Compound & Symmetry & Case & Functional & Remark & Mean nearest-neighbor separation [Å] & Film thickness (nucleus to nucleus) [Å] & Shortest interatomic contact [Å] \\
\hline
Co2Pd3Ni4 & C2/m & (001) surface, 16.5 Å film & GGA-PBEsol & - & 2.447 & 14.96 & 2.337 \\
MnFeAl4 & P4/mmm & (101) surface, 8.5 Å film & GGA-PBEsol & doubtful & 2.493 & 7.596 & 2.434 \\